Calculated properties

compound; case; functional; remark; result
dried amorphous SiO2, with strained, exposed Si and 1.4 free OH per nm²; "reaction [C6H5N]H* + MoO2Cl2 → [C6H5N]MoO2Cl* + HCl at a full inhibitor layer of aniline (bound by aniline → C6H6N* + H*; 1.4 per nm²), 1.45 nm² cell"; r2SCAN+rVV10; "one patch of a glass that a learned potential made; the slab has a lower form"; "interatomic distance between the reacting hydrogen and chlorine atoms at the transition state 1.51 angstrom; interatomic distance between the reacting molybdenum and nitrogen atoms at the transition state 2.07 angstrom; interatomic distance between the reacting nitrogen and hydrogen atoms at the transition state 1.38 angstrom; interatomic distance between the reacting molybdenum and chlorine atoms at the transition state 3.45 angstrom"
amorphous Al2O3 with 7.2 OH per nm²; "reaction O-H* + MoCl5 → O-MoCl4* + HCl at a full inhibitor layer of (dimethylamino)trimethylsilane (bound by SiMe3(NMe2) + H* → SiC3H9* + C2H7N; 2.7 per nm²), less one molecule per cell,, 1.11 nm² cell"; r2SCAN+rVV10; "one patch of a glass that a learned potential made; the slab has a lower form"; "interatomic distance between the reacting hydrogen and chlorine atoms at the transition state 1.46 angstrom; interatomic distance between the reacting molybdenum and oxygen atoms at the transition state 1.73 angstrom; interatomic distance between the reacting oxygen and hydrogen atoms at the transition state 1.32 angstrom; interatomic distance between the reacting molybdenum and chlorine atoms at the transition state 3.82 angstrom"